Compound; Space group; Case; Theory; Result
Ca₂AlBiO₆; I4/m, No. 87; -; HSE; "calculated density 5.832 g/cm^3; mean NN distance 2.031 Å; unit cell dimension a 5.437 Å; c-axis length 7.939 Å; average nearest-neighbor distance at the 8-coordinate Ca site 2.582 Å"
Fe₃Co₂Pt₄Ni₃; P2/m, No. 10; -; GGA-PBEsol; "N(E) within ~0.4 eV of EF 0.817 states/eV per atom; spin polarization P close to the Fermi level -38.65 %; maximum site-projected spin moment 2.991 μ_B"
Tl₂Al₃P₃S₃; Pmm2, No. 25; -; N12; electron effective mass m* 0.25 m_e
Hf4ZrN4; I4/m; -1% biaxial strain in the (001) plane; GGA-PBEsol; calculated band gap 0.00 eV